Simulation summary

When ordered Ge0.5Si0.5O2 [P2/c] (+2% biaxial strain in the (001) plane, other dimensions held) is calculated with DFT (PBE), the average in-plane stress (tensile positive) is 10.15 GPa.
When ordered NaCl0.8Br0.2 [R-3m] (-1.5% biaxial strain in the (0001) plane) is calculated with optB88-vdW, the average in-plane stress (tensile positive) is -0.750 GPa.
When Zn3YPAs2 [P-6m2] (+2.25% biaxial strain in the (11-20) plane) is calculated with DFT-LDA, the average in-plane stress (tensile positive) is 2.355 GPa.
We ran DFT (PBE) on HfSi2O6 [C222] (-1.6% biaxial strain in the (100) plane) and found that its average in-plane stress (tensile positive) is -2.246 GPa.
When Al4ZnAg2Pd [Amm2] (-0.8% biaxial strain in the (010) plane) is calculated with WC, the average in-plane stress (tensile positive) is -0.831 GPa.
When orthorhombic SnAg3 (-2.4% biaxial strain in the (001) plane) is calculated with DFT (PBEsol), the average in-plane stress (tensile positive) is -2.963 GPa.
When NbTaO5 [Pm] (+3% biaxial strain in the (001) plane) is calculated with DFT (PBEsol), the average in-plane stress (tensile positive) is 13.21 GPa.
We ran DFT (PBEsol) on AuCuIn8 [C222] (-4.5% biaxial strain in the (001) plane, other dimensions held) and found that its average in-plane stress (tensile positive) is -7.795 GPa.
We ran DFT (PBE) on GeSiN2O [Cm] (+1.5% biaxial strain in the (001) plane) and found that its average in-plane stress (tensile positive) is 4.233 GPa.
When GaScO3 [R3c] (+2% biaxial strain in the (0001) plane) is calculated with DFT (PBE), the average in-plane stress (tensile positive) is 7.066 GPa.
We ran DFT (PBEsol) on LaSb2 [Cmce] (+2.4% biaxial strain in the (001) plane, other dimensions held) and found that its average in-plane stress (tensile positive) is 3.369 GPa.
When InCuPCl [I212121] (+2% biaxial strain in the (001) plane) is calculated with DFT (PBEsol) (remark: doubtful), the average in-plane stress (tensile positive) is 1.292 GPa.
When ordered Cd0.25Zn0.75O [Cm] (+2.25% biaxial strain in the (001) plane, other dimensions held) is calculated with DFT (PBE), the average in-plane stress (tensile positive) is 5.284 GPa.
We ran DFT (PBEsol) on ordered Sn0.0625Ge0.1875Si0.75 [Cm] (+2.4% biaxial strain in the (100) plane, other dimensions held) and found that its average in-plane stress (tensile positive) is 4.392 GPa.
We ran DFT (PBE) on Cd4SbB3O10 [Cm] (-3% biaxial strain in the (010) plane, other dimensions held) and found that its average in-plane stress (tensile positive) is -6.960 GPa.
We ran DFT-LDA on ordered Ge1.5Si1.5N4 [R3] (-1.6% biaxial strain in the (0001) plane) and found that its average in-plane stress (tensile positive) is -8.808 GPa.